First-principles data

* H2Sb2HfO6 [P-3m1, No. 164]: GW (G₀W₀@PBE) calculated band gap Eg 4.70 eV
* KLaHf2O6 [Amm2]: MACE-MPA-0 (machine-learned potential) heat of formation -3.45 eV/atom
* CdHgZnS3 [P3m1, No. 156], +2% (0001) biaxial strain: PET-MAD-S 1.6 (machine-learned potential) atomic volume 24.2 A^3/atom
* ordered Mg0.2Zn0.8O [P6_3mc, No. 186]: rigid-ion Morse (force field) lowest zone-center optical phonon frequency (negative if imaginary) 33.93 cm⁻¹
* LaScB2O6 [R-3, No. 148]: MACE-MPA-0 (machine-learned potential) C44 42.01 GPa, polycrystalline Poisson's ratio ν (Hill average) 0.337, longitudinal sound velocity vl (polycrystalline) 6.766 km s⁻¹, vt (polycrystal) 3.357 km s⁻¹, Debye temperature (elastic) 489.3 K
* AsPSe3 [C2/m, No. 12]: PET-OMAD-S+D3(BJ) (machine-learned potential) heat of formation -0.08 eV/atom
* SrSc2ZrO6 [R32]: rigid-ion Morse (force field) atomic volume 12.8 A^3/atom
* HgCdSTe [R3m, No. 160], -0.75% (10-10) biaxial strain: DFT (LDA) strain energy Es 0.580 meV atom⁻¹, average in-plane normal stress (+ tensile, − compressive) -0.464 GPa
* Li2SiWO6 [P4/m]: PET-MAD-S 1.6 (machine-learned potential) lowest zone-center optical phonon frequency (negative if imaginary) -206.7 cm⁻¹
* diamond cubic Si [Fd-3m]: PET-MAD-S 1.6 (machine-learned potential) vt (polycrystal) 4.923 km s⁻¹, Debye temperature (elastic) 596.6 K [expt.: transverse speed of sound = 5.344 km/s (cubic, 0 K), Debye temperature = 650 K (diamond, 0 K)]
* W2MoGeSi5 [Cm, No. 8], +3% (001) biaxial strain: DFT-PBEsol calculated band gap Eg 0.00 eV
* RuCoPtNi [Pmmm, No. 47]: WC (remark: not the ground state) magnetic moment 0.61 Bohr magnetons per atom